| Formula | Symmetry | System | Method | Remark | Result |
|---|---|---|---|---|---|
| monoclinic Al2GaTe3 | C2/m, no. 12 | - | PET-OMAD-S+D3(BJ) (machine-learned potential) | - | shear modulus (Hill average) 18.39 GPa; Young's modulus (Hill average) 45.99 GPa; Poisson's ratio (Hill average) 0.251 |
| V4GaGeC2 | P-6m2 | - | MACE-MPA-0 (machine-learned potential) | - | bulk modulus 177 GPa |
| trigonal HfS2 | P-3m1, no. 164 | same cell size and shape as PtS2 | BEEF-vdW | doubtful: it relaxed to a cell whose proportions differ from the given one's by over 8% | shear modulus (Hill average) 27.53 GPa; Young's modulus (Hill average) 67.83 GPa; elastic constant C11 156.3 GPa; elastic constant C12 33.41 GPa; elastic constant C13 10.63 GPa |
| rhombohedral HfTiFe3Sb2 | R3m, no. 160 | same cell size and shape as HfTiFe3As2 | r2SCAN | - | median energy of the optical transitions 2.916 eV |
| tetragonal Li2AlBSe4 | I-4, no. 82 | - | HSE06 | - | volume 20.4 Å³/atom |
| orthorhombic Ir3Pd | Pmmn, no. 59 | - | PBEsol | without LO-TO splitting | highest zone-center phonon 221 cm-1 |
| orthorhombic TiBr2Cl | Amm2, no. 38 | +0.5% isotropic strain within the (100) plane | r²SCAN+D3(BJ) | - | calculated smallest direct gap 0.474 eV |
| Eu2MgH6 | P-3m1 | - | WC | doubtful: the gap is so narrow that the bands may be crossed or inverted | calculated band gap 0.05 eV |
| LuCuO2 | R-3m | -0.8% uniaxial strain along [1-100] | HSE06 | - | calculated smallest direct gap 4.133 eV; energy relative to the unstrained cell 0.620 meV/atom; uniaxial stress, positive in tension -1.310 GPa |
| rhombohedral Co4NiVS8 | R3m, no. 160 | +2% isotropic strain within the (0001) plane | r2SCAN | - | lattice constant a 6.931 Å; lattice constant c 15.57 Å; density 4.629 g/cm³; mean distance to the nearest neighbour 2.219 Å; shortest distance from Ni to its first shell of neighbours 2.135 Å; longest distance from Ni to its first shell of neighbours 2.168 Å |
| tetragonal Hg2Cd5S7 | I-4m2, no. 119 | - | HSE06 | - | lowest optical phonon at the zone centre (negative if imaginary) 27.21 cm⁻¹ |
| tetragonal Mn5Ga2Ge | I-4m2, no. 119 | +1% isotropic strain within the (001) plane | HSE06 | not the ground state | volume 16.7 Å³/atom |
| tetragonal Fe5Si7 | I4mm, no. 107 | under biaxial strain of -3% in the (001) plane, other dimensions fixed | r2SCAN | doubtful | energy relative to the unstrained cell 36.22 meV/atom; mean in-plane stress, positive in tension -16.26 GPa |
| Pd4Cu3Pb | I4/mmm | on the lattice of Pd4Cu3Ge | r2SCAN | - | calculated band gap 0.00 eV |
| monoclinic C10H10F6BrN2P | C2/m, no. 12 | - | r²SCAN+D3(BJ) | - | formation energy -0.73 eV/atom |
| tetragonal ZrRu5Si4 | P4/mmm, no. 123 | shear strain of +2.25% between the [001] and [100] directions | mBEEF | - | density of states within about 0.2 eV of the Fermi level 0.354 states/eV per atom |